DFT-LDA predicts that the U2N2Te (101) surface in #139 (11.0 Å film) has a density of states within about 0.2 eV of the Fermi level of 1.954 states/eV per atom, a spin polarisation near the Fermi level of 95.36 % and a largest spin moment on one atom of 1.491 μB. SG4 predicts that HfTiMo2N2 in Pm has a density of states within about 0.4 eV of the Fermi level of 0.464 states/eV per atom. As measured, FePd3 (Pm-3m) has an ordered moment of 2.72 μB (Cu3Au type, for Fe, ordered state). OFR2 gives L12 FePd3 in Pm-3m a density of states within about 0.4 eV of the Fermi level of 0.929 states/eV per atom, a spin polarisation near the Fermi level of -45.60 % and a largest spin moment on one atom of 3.305 μB. HISS gives CaHfN2 in #166 a computed widest gap near the Fermi level of 1.987 eV and a computed gap between filled and empty levels of 1.987 eV. AM05 gives As substituting for S (next to 1 Ag, 2 Y and 1 Zr) in YAgZrS4 in Imma (1 in 16) (remark: doubtful: it includes the strain energy of another functional's geometry) a substitution energy of 2.9 eV. HSE12 gives CdZn5S6 in #146 a computed widest gap near the Fermi level of 3.495 eV and a computed gap between filled and empty levels of 3.495 eV. As measured, bulk In2S3 (I41/amd) has a band gap of 2.1 eV. HISS gives a (010)-oriented surface of diindium trisulfide (In2S3) in #70 (8.0 Å film) a computed band gap of 2.2 eV. r2SCAN meta-GGA gives a Sn_S^0 center (next to 4 Ge and 2 Sn) in SnGe2STe2 in #6 (24-atom cell, from the pure elements) a formation energy of 1.8 eV. r2SCAN meta-GGA gives LaY4Al5 in #123 a lattice constant a of 3.646 Å and a lattice constant c of 18.23 Å. r2SCAN meta-GGA gives the (10-10) surface of YScIr in P-62m (12.2 Å film) a density of states within about 0.2 eV of the Fermi level of 0.933 states/eV per atom. Measurements on LaS2 (phase not stated) find a formation enthalpy of -656 kJ/mol (298 K). r2SCAN+D4 predicts that lanthanum disulphide (LaS2) in #71 (remark: doubtful: it includes the strain energy of another functional's geometry) has a formation energy of -2.2 eV/atom. r2SCAN meta-GGA predicts that HfWCr4 in #216 has a lattice constant a of 6.904 Å. DFT (PBEsol) predicts that CaAlSi in #109 has a volume of 22 Å³/atom. In experiments on bulk La2Se3 (I-43d), the band gap is 2.3 eV. DFT (PBEsol) gives a (010)-oriented surface of dilanthanum triselenide (La2Se3) in #11 (10.6 Å film) a computed band gap of 1.2 eV. HSE06+D3(BJ) gives a v_Se^0 center (site 2 of 2) in ZrSe2Br2 in #12 (30-atom cell) a computed widest gap near the Fermi level of 2.118 eV and a computed gap between filled and empty levels of 2.118 eV. Experimentally, NbSi2 (P6222) has a formation enthalpy of -138 kJ/mol (298 K). DFT (PBEsol) predicts that hexagonal niobium disilicide has a formation energy of -0.7 eV/atom. rVV10 predicts that a Gd_W center in 2H-tungsten(IV) sulfide in #194 (1 in 8) has a substitution energy of 1.1 eV. r2SCAN meta-GGA gives the ordered AlP0.8As0.2 (010) surface in #8 (7.8 Å film) an electron affinity of 4.2 eV. rVV10 gives a sheet of ZrSeTe in P63mc (5 layers) a cleavage energy of 0.4 J/m2. optB88-vdW predicts that Li6Sn2SiF18 in P3 has a computed band gap of 5.9 eV. HSE12s gives the CaMg5Cu2 (100) surface in #71 (10.2 Å film) a computed band gap of 0.0 eV. r2SCAN meta-GGA gives the (10-10) surface of ScPd2Ga in P63/mmc (3.7 Å film) a work function of 3.9 eV. DFT (PBEsol) gives the PbSn4SeTe4 (100) surface in #139 (8.8 Å film) a surface energy of 0.3 J/m2. HSE06 hybrid DFT predicts that the Nb2MnSi2 (100) surface in #127 (9.5 Å film) (remark: not the ground state) has a computed band gap of 0.0 eV. HSE06 hybrid DFT gives a (0001)-oriented surface of lutetium sesquioxide (Lu2O3) in #167 (9.8 Å film) a mean distance to the nearest neighbour of 2.122 Å, a distance between the film's outermost nuclei of 8.549 Å and a shortest distance between two atoms of 2.018 Å. HSE06 hybrid DFT predicts that the La3NPBi (010) surface in #11 (6.5 Å film) has an ionization potential of 2.4 eV. DFT (PBEsol) gives MgMnHfSe4 in #74 a density of states within about 0.4 eV of the Fermi level of 0.204 states/eV per atom and a largest spin moment on one atom of 4.212 μB. HISS gives MgAl2GeO6 in #15 a computed band gap of 5.6 eV. HSE06 hybrid DFT gives LiSr2Fe2N3 in C2/c a lattice constant a of 6.624 Å, a lattice constant b of 11.46 Å and a lattice constant c of 6.610 Å. r2SCAN meta-GGA predicts that Ge substituting for B in CsBC4N4 in C2/c (1 in 4) has a substitution energy of 4.5 eV. TM gives a vanadium-on-Nb substitution in NbPdSi in #62 (12.5% V) a density of states within about 0.4 eV of the Fermi level of 0.588 states/eV per atom. RS-DDH gives a Co_Si center in dimagnesium silicate (Mg2SiO4) in #164 (1 in 6) a computed gap between filled and empty levels of 5.024 eV, a net spin moment of the cell of 5 μB and a largest spin moment on one atom of 3.227 μB.